At the GGA-PBE level, monoclinic tin platinum sulfide (SnPtS4) (P2/m) (remark: doubtful: it includes the strain energy of another functional's geometry) shows a ΔEf of -0.4 eV per atom.

According to GGA-PBEsol, tetragonal copper tin oxide (CuSnO2) (P4mm) (remark: doubtful: it includes the strain energy of another functional's geometry) has a ΔEf of -0.8 eV per atom.

At the GGA-PBEsol level, orthorhombic Fe-Co-Ni compound FeCoNi (Imm2) shows a ΔEf of 0.0 eV per atom.

At the MACE-MPA-0+D3(BJ) (machine-learned potential) level, monoclinic SO6I2 (C2/c) shows a ΔEf of -1.0 eV per atom.

According to rSCAN, monoclinic zinc aluminum hafnium nitride (ZnAl4HfN6) (Cm) (remark: doubtful: it includes the strain energy of another functional's geometry) has a ΔEf of -1.4 eV per atom.

At the GGA-PBE level, ZnCd3O4 (P-43m) shows a ΔEf of -1.1 eV per atom.

At the GGA-PBEsol level, tetragonal Zn6Te5Se (P-4m2) shows a ΔEf of -0.4 eV per atom.

According to r²SCAN+D3(BJ), InGaSSe (R3m) has a ΔEf of -0.7 eV per atom.